{"formula": "Ga2 In2 S1 Te3", "sg": "Fmm2", "xc": "PBEsol", "remark": "doubtful: the cell and its end members may not have kept one structure", "excess enthalpy over a mechanical mixture of I4/mcm InGaTe2 and I4/mcm InGaS2 [meV per atom]": 17.49}